Formula	Theory	Result
BiI3(01-12) (R-3) on Bi2In4S9(100) (P2_1/m)	r2SCAN+rVV10	work of separation 0.15 J/m^2; shortest interatomic distance across the interface 2.91 Å; dipole-induced potential shift at the interface -0.20 eV
Ag(001) on a ThH2-structured Pt2Si(101) substrate	r2SCAN+rVV10	work of separation 2.33 J/m^2; work of adhesion Wad (at most 2γ_metal) 2.33 J/m^2; contact angle 37 degrees; interfacial spacing d 2.09 Å
Ag3Sn(001) (Pmmn) on Nb3B4(001) (Immm)	r2SCAN+rVV10	work of separation 3.05 J/m^2; shortest interatomic distance across the interface 2.80 Å; contact potential difference 0.32 eV
ZnGeN2(100) (Pna2_1) on GaN(10-10) (P6_3mc)	r2SCAN+rVV10	work of separation 3.99 J/m^2; shortest interatomic distance across the interface 1.89 Å; dipole-induced energy shift at the interface 0.17 eV
LiAlGe(110) (F-43m) on LaYO3(100) (Pnma)	r2SCAN+rVV10	work of separation 1.76 J/m^2; shortest interatomic distance across the interface 1.84 Å; dipole-induced potential shift at the interface 1.38 eV
Ag3PO4(110) (P-43n) on As2S3(010) (P2_1/c)	r2SCAN+rVV10	work of separation 0.66 J/m^2; shortest interatomic distance across the interface 2.48 Å; dipole-induced potential shift at the interface 0.72 eV
C2 BaTi2O5(10-1) on Fd-3m Ge(110)	r2SCAN+rVV10	work of separation 0.97 J/m^2; shortest interatomic distance across the interface 1.87 Å; dipole-induced potential shift at the interface -0.39 eV
Amm2 BaTiO3(010) on F-43m ZnS(100)	r2SCAN+rVV10	work of separation 1.26 J/m^2; shortest interatomic distance across the interface 1.91 Å; dipole-induced potential shift at the interface -2.01 eV